DFT results

The reaction O-H* + Ni(dmap)2 → O-Ni(dmap)* + Hdmap (Ni(dmap)2 = bis(1-dimethylamino-2-propoxo)nickel) at a full inhibitor layer of (dimethylamino)trimethylsilane (bound by SiMe3(NMe2) + H* → SiC3H9* + C2H7N; 0.7 per nm²) on methylated a-SiO2 slab modeling SiOCH, bearing 2.8 Si-CH3 groups and 1.4 OH groups per nm² (lateral cell area 1.45 nm², under 10 Pa of gas) was studied in transition-state theory on ωB97M-V//r2SCAN+rVV10 (remark: not checked against measurements; an unconfirmed saddle; one patch of a glass that a learned potential made; the slab may have a lower form; with estimated vibrations), where its Arrhenius activation energy of the reaction from the adsorbed state (250 °C) equals 0.52 eV, its log10 of the rate constant of the reaction from the adsorbed state in s⁻¹ (250 °C) equals 9.2 and its log10 of the reaction probability per collision (250 °C) equals -4.2.
Within transition-state theory on HSE06-D3(BJ)//r2SCAN+rVV10, the reaction Ru(tmm)(CO)3 → RuC7H6O3* (in which its C bonds to the surface's O; Ru(tmm)(CO)3 = tricarbonyl(trimethylenemethane)ruthenium) on unpassivated a-HfO2 slab without adsorbates (lateral cell area 1.19 nm², under 10 Pa of gas) (remark: r2SCAN+rVV10 missed its lab check on sticking probabilities; one patch of a glass that a learned potential made; the adsorbed molecule has a nearly broken bond) is found to have a Arrhenius activation energy of the reaction from the adsorbed state (250 °C) of 0.45 eV, a log10 of the rate constant of the reaction from the adsorbed state in s⁻¹ (250 °C) of 8.4 and a log10 of the forward rate per site in s⁻¹, ignoring the reverse reaction (250 °C) of 4.1.